Calculations on Os1 S1 Se1 (P2₁/c) with DFT (r2SCAN) yield an average volume of osmium atoms by Bader partitioning of 16.0 Å³, an average volume of selenium atoms by Bader partitioning of 18.5 Å³ and an average volume of sulfur atoms by Bader partitioning of 16.6 Å³.